## L21 Cu2TiIn, (100) facet, top layer 2 Cu, then TiIn and, on the other side, top layer TiIn, then 2 Cu
r²SCAN results
mean surface energy: 1.78 J/m²
mean tensile surface stress averaged over directions: 2.8 N/m

## Sc3HfCo4 (Pmmm), (011) facet, top layer Sc (out of ScCo), then ScCo and HfCo and, on the other side, top layer Co (out of ScCo), then ScCo and HfCo
r²SCAN results
mean surface energy: 2.25 J/m²
mean tensile surface stress averaged over directions: 0.7 N/m

## In3AlSb4 (I-42m), (101) facet, top layer In, then Sb and, on the other side, top layer Sb, then In
r2SCAN+rVV10 results
mean surface energy: 0.83 J/m²
mean tensile surface stress averaged over directions: 1.6 N/m

## Nb2CP MAX phase, (10-11) facet, top layer Nb, then C and, on the other side, top layer P, then Nb and C
r²SCAN results
mean surface energy: 2.12 J/m²
mean tensile surface stress averaged over directions: 2.3 N/m

## Sc2Mg2CuAu2Zn (P-4m2), (001) facet, top layer a half-occupied layer of AuZn, then ScMg
r²SCAN results
mean surface energy: 1.45 J/m²
mean tensile surface stress averaged over directions: 0.9 N/m

## MgHg2Cd2Te5 (I-4m2), (001) facet, top layer a half-occupied layer of Hg, then Te and Hg and, on the other side, top layer a half-occupied layer of Hg, then Te and Cd
r2SCAN+rVV10 results
mean surface energy: 0.23 J/m²
mean tensile surface stress averaged over directions: 0.3 N/m

## TiNb3S6 (P6322), (10-11) facet, top layer S, then S, Nb, S, S, Nb, S and Ti and, on the other side, top layer S, then Nb, S, Nb, S, S, Nb, S and Ti
r²SCAN results
mean surface energy: 1.48 J/m²
mean tensile surface stress averaged over directions: 1.2 N/m

## NaV3(PO4)3 (Ima2), (101) facet, top layer V, then O and, on the other side, top layer O, then V and 2 O
r²SCAN results
mean surface energy: 0.91 J/m²
mean tensile surface stress averaged over directions: -0.1 N/m